rutile SnO₂ [P4₂/mnm], Ca at the Sn position (CaSn), global-minimum configuration found for each charge state / HSEsol (remark: the supercell may bias an open shell's anisotropy; not checked against measurements) / lowest principal elastic dipole moment at charge 0 (positive sign: defect expands the lattice): 11.2 eV / median of the three elastic dipole tensor eigenvalues for the defect with charge 0 (positive when the crystal tends to expand): 17.5 eV / largest principal value of the elastic dipole tensor in charge state 0 (positive for lattice expansion): 21.4 eV
wurtzite GaN, complex of Ca at the Ga position and a vacancy on the N sublattice (CaGa–VN), global-minimum configuration found for each charge state / r2SCAN meta-GGA (remark: not checked against measurements) / lowest of the three principal elastic dipole components, charge +2, Fermi level pinned to the VBM (positive = lattice dilation): 11.7 eV / second-largest principal value of the elastic dipole tensor P_ij at q = +2 with the Fermi level at the valence band edge (positive sign for expansion): 21.0 eV / P_max(q = +2, E_F = E_VBM), largest eigenvalue of the elastic dipole tensor (positive = expansion): 21.7 eV
alpha-quartz SiO₂, complex of F at the O position and Mg at the Si position (FO–MgSi), global-minimum configuration found for each charge state / HSEsol (remark: not checked against measurements) / lowest of the three principal elastic dipole components, charge -1, Fermi level pinned to the VBM (positive = lattice dilation): 1.0 eV / second-largest principal value of the elastic dipole tensor P_ij at q = -1 with the Fermi level at the valence band edge (positive sign for expansion): 2.1 eV / P_max(q = -1, E_F = E_VBM), largest eigenvalue of the elastic dipole tensor (positive = expansion): 7.4 eV
beta-SiC, complex of Te at the Si position and a vacancy on the Si sublattice (TeSi–VSi), most stable configuration on the diffusion path / r2SCAN meta-GGA (remark: a rival form or path lies close; not checked against measurements) / lowest of the three principal elastic dipole components, charge +1, Fermi level pinned to the VBM (positive = lattice dilation): -23.6 eV / second-largest principal value of the elastic dipole tensor P_ij at q = +1 with the Fermi level at the valence band edge (positive sign for expansion): 4.8 eV / P_max(q = +1, E_F = E_VBM), largest eigenvalue of the elastic dipole tensor (positive = expansion): 13.3 eV
rutile GeO₂, complex of N at the O position and N at the O position (NO–NO), global-minimum configuration found for each charge state / DD-r2SCAN (remark: not checked against measurements) / lowest of the three principal elastic dipole components, charge +2, Fermi level pinned to the VBM (positive = lattice dilation): 13.0 eV / second-largest principal value of the elastic dipole tensor P_ij at q = +2 with the Fermi level at the valence band edge (positive sign for expansion): 17.7 eV / P_max(q = +2, E_F = E_VBM), largest eigenvalue of the elastic dipole tensor (positive = expansion): 27.7 eV
baddeleyite-type HfO₂, complex of La at the Hf position and a vacancy on the O sublattice (LaHf–VO), global-minimum configuration found for each charge state / DD-r2SCAN (remark: the supercell may bias an open shell's anisotropy; not checked against measurements) / lowest principal elastic dipole moment at charge 0 (positive sign: defect expands the lattice): 3.8 eV / median of the three elastic dipole tensor eigenvalues for the defect with charge 0 (positive when the crystal tends to expand): 13.0 eV / largest principal value of the elastic dipole tensor in charge state 0 (positive for lattice expansion): 18.0 eV
β-Si₃N₄, complex of a Si-on-N antisite defect and a Si-on-N antisite defect (SiN–SiN), global-minimum configuration found for each charge state / HSE06 hybrid DFT (remark: not checked against measurements) / lowest of the three principal elastic dipole components, charge -2, Fermi level pinned to the VBM (positive = lattice dilation): 9.3 eV / second-largest principal value of the elastic dipole tensor P_ij at q = -2 with the Fermi level at the valence band edge (positive sign for expansion): 41.9 eV / P_max(q = -2, E_F = E_VBM), largest eigenvalue of the elastic dipole tensor (positive = expansion): 55.4 eV
Si2N2O [Cmc21], interstitial Al, in the lowest form on its migration path / HSE06 hybrid DFT (remark: not checked against measurements) / lowest of the three principal elastic dipole components, charge +3, Fermi level pinned to the VBM (positive = lattice dilation): -23.6 eV / second-largest principal value of the elastic dipole tensor P_ij at q = +3 with the Fermi level at the valence band edge (positive sign for expansion): -21.1 eV / P_max(q = +3, E_F = E_VBM), largest eigenvalue of the elastic dipole tensor (positive = expansion): -18.9 eV
baddeleyite (ZrO₂), complex of F at the O position and Nb at the Zr position (FO–NbZr), global-minimum configuration found for each charge state / DD-r2SCAN (remark: the supercell may bias an open shell's anisotropy; not checked against measurements) / lowest of the three principal elastic dipole components, charge +1, Fermi level pinned to the VBM (positive = lattice dilation): -6.5 eV / second-largest principal value of the elastic dipole tensor P_ij at q = +1 with the Fermi level at the valence band edge (positive sign for expansion): -1.5 eV / P_max(q = +1, E_F = E_VBM), largest eigenvalue of the elastic dipole tensor (positive = expansion): 0.3 eV
bixbyite Sc₂O₃, complex of Zr at the Sc position and a vacancy on the Sc sublattice (ZrSc–VSc), global-minimum configuration found for each charge state / DD-r2SCAN (remark: not checked against measurements) / lowest of the three principal elastic dipole components, charge -2, Fermi level pinned to the VBM (positive = lattice dilation): 7.2 eV / second-largest principal value of the elastic dipole tensor P_ij at q = -2 with the Fermi level at the valence band edge (positive sign for expansion): 8.5 eV / P_max(q = -2, E_F = E_VBM), largest eigenvalue of the elastic dipole tensor (positive = expansion): 16.5 eV
sphalerite ZnSe, interstitial Se (Seᵢ), global-minimum configuration found for each charge state / r2SCAN meta-GGA (remark: not checked against measurements) / lowest principal elastic dipole moment at charge 0 (positive sign: defect expands the lattice): 8.9 eV / median of the three elastic dipole tensor eigenvalues for the defect with charge 0 (positive when the crystal tends to expand): 12.3 eV / largest principal value of the elastic dipole tensor in charge state 0 (positive for lattice expansion): 14.8 eV
theta-Al₂O₃, complex of N at the O position and N at the O position (NO–NO), global-minimum configuration found for each charge state / r2SCAN meta-GGA (remark: the pair may not be bound; not checked against measurements) / lowest of the three principal elastic dipole components, charge -2, Fermi level pinned to the VBM (positive = lattice dilation): 7.7 eV / second-largest principal value of the elastic dipole tensor P_ij at q = -2 with the Fermi level at the valence band edge (positive sign for expansion): 10.2 eV / P_max(q = -2, E_F = E_VBM), largest eigenvalue of the elastic dipole tensor (positive = expansion): 11.4 eV